Calculated properties

When the (001) surface of HfTiO4 [P2/c, No. 13] (7.7 Å thick layer) is calculated with revPBE (remark: doubtful: it includes the strain energy of another functional's geometry), the surface energy is 0.96 J/m².

When the (001) surface of scheelite-type PbWO4 [I41/a] (8.7 Å film) is calculated with LDA, the surface energy is 0.46 J/m².

When the (100) surface of LuNi2B2C [I4/mmm, No. 139] (5.2 Å thick layer) is calculated with PBE, the surface energy is 2.27 J/m².

We ran PBE on the (11-20) surface of Pb2SSe [P3m1, No. 156] (7.6 Å thick layer) and found that its surface energy is 0.11 J/m².

When the (11-20) surface of CaBe2As2 [P-3m1, No. 164] (3.9 Å thick layer) is calculated with r²SCAN, the surface energy is 0.63 J/m².

We ran MACE-MPA-0 (machine-learned potential) on the (010) surface of WGeSi [Cm] (6.9 Å film) and found that its surface energy is 1.54 J/m².

When the (001) surface of body-centered cubic Nb (16.5 Å thick layer) is calculated with EAM (force field), the surface energy is 2.36 J/m². In experiments on Nb (Im-3m), the mean surface energy is 2.1 J/m² (high temperature, printed temperature unit doubtful).

When the (110) surface of TiNbSi4 [F222, No. 22] (6.2 Å thick layer) is calculated with PBE (remark: doubtful: it includes the strain energy of another functional's geometry), the surface energy is 2.42 J/m².

When the (11-20) surface of PbSnSeTe [R3m, No. 160] (8.8 Å thick layer) is calculated with PET-OMat-S (machine-learned potential), the surface energy is 0.19 J/m².

We ran WC on the (110) surface of HfTiC2 [P4/mmm, No. 123] (11.2 Å thick layer) (remark: doubtful: it includes the strain energy of another functional's geometry) and found that its surface energy is 1.81 J/m².

When the (010) surface of Ga3PAs2 [Imm2, No. 44] (17.8 Å thick layer) is calculated with PBEsol, the surface energy is 0.70 J/m².

When the (010) surface of lautite (CuAsS) [Pnma, No. 62] (3.8 Å thick layer) is calculated with PET-OMat-S (machine-learned potential), the surface energy is 0.32 J/m².

When the (110) surface of TiWRu2 [P4/mmm, No. 123] (6.3 Å thick layer) is calculated with PBEsol, the surface energy is 2.74 J/m².

When the (001) surface of MnAu2 [I4/mmm, No. 139] (4.3 Å thick layer) is calculated with PBEsol, the surface energy is 1.44 J/m².

When the (010) surface of Fe3CoPdNi [Amm2, No. 38] (7.3 Å thick layer) is calculated with rev-vdW-DF2 (remark: doubtful: it includes the strain energy of another functional's geometry), the surface energy is 2.46 J/m².

When the (11-20) surface of GeSiCSn [R3m, No. 160] (11.2 Å thick layer) is calculated with PBEsol, the surface energy is 1.15 J/m².